Simulation summary

Crystal & Case & Functional & Remark & Result \\
\hline
amorphous Si3N4 surface with 4.3 NH2 nm⁻² and 4.3 NH nm⁻² & reaction N-H* + HfCl4 → N-HfCl3* + HCl at a full inhibitor layer of pinacolborane (bound by HBpin + H* → BC6H12O2* + H2; 1.7 per nm²), 1.16 nm² cell & rev-vdW-DF2//r²SCAN+rVV10 & not checked against measurements; an unconfirmed saddle; its edge-sharing tetrahedra may be unusually reactive; one patch of a glass that a learned potential made; the slab has a lower form & ΔE_TS (vs. separated reactants) -0.14 eV; activation barrier from the adsorbed state 1.16 eV; change in transition-state energy due to the inhibitor (inhibited − uninhibited, most favorable site on each) 0.93 eV \\
bare NiAl(110) & reaction Hf(NMe2)4 → Hf(NMe2)3* + NMe2* (Hf(NMe2)4 = tetrakis(dimethylamido)hafnium) at a full inhibitor layer of butanethiol (bound by BuSH → C4H9S* + ½ H2; 6.5 per nm²), 0.92 nm² cell & rev-vdW-DF2//r²SCAN+rVV10 & not checked against measurements; a surface atom is drawn up, over an unknown barrier; an inhibitor lifts off the surface, over an unknown barrier; an unconfirmed saddle; includes a rearrangement of the surface & ΔE_TS (vs. separated reactants) 1.44 eV; change in transition-state energy due to the inhibitor (inhibited − uninhibited, most favorable site on each) 2.85 eV \\
amorphous HfO2 with 6.7 OH per 100 Å² of surface & reaction O-H* + ZrCp(NMe2)3 → O-Zr(C5H5)(NMe2)2* + HNMe2 (ZrCp(NMe2)3 = (cyclopentadienyl)tris(dimethylamido)zirconium) at a full inhibitor layer of (dimethylamino)trimethylsilane (bound by SiMe3(NMe2) + H* → SiC3H9* + C2H7N; 2.5 per nm²), 1.19 nm² cell & rev-vdW-DF2//r²SCAN+rVV10 & not checked against measurements; a surface atom is drawn up, over an unknown barrier; an unconfirmed saddle; one patch of a glass that a learned potential made & ΔE_TS (vs. separated reactants) 1.38 eV; activation barrier from the adsorbed state 2.05 eV \\
clean TiN(100) surface & reaction [C4H9S]* + MoO2Cl2 → Cl* + [C4H9S]MoO2Cl at a full inhibitor layer of butanethiol (bound by BuSH → C4H9S* + ½ H2; 5.6 per nm²), 1.78 nm² cell & r²SCAN+rVV10 & not checked against measurements; from a constrained structure, not a true saddle; the reference layer relaxed to a lower form; the top may be a constrained point on the way into the layer & ΔE_TS (vs. separated reactants) 1.09 eV \\